Compound; Case; Theory; Saddle-point distance R(H···N) of the bond formed in the reaction [Å]; Saddle-point distance R(Zr···O) of the bond formed in the reaction [Å]; Saddle-point distance R(O···H) of the bond broken in the reaction [Å]; Saddle-point distance R(Zr···N) of the bond broken in the reaction [Å]; Lower limit for the imaginary reaction-coordinate frequency of the activated complex [cm⁻¹]
hydroxylated monoclinic ZrO2(-111), with 4.5 bridging OH per nm²; reaction O-H* + Zr(NEt2)4 → O-Zr(NEt2)3* + HNEt2 (first ligand exchange), 1.33 nm² cell; r²SCAN+rVV10; 1.42; 2.17; 1.11; 2.28; 600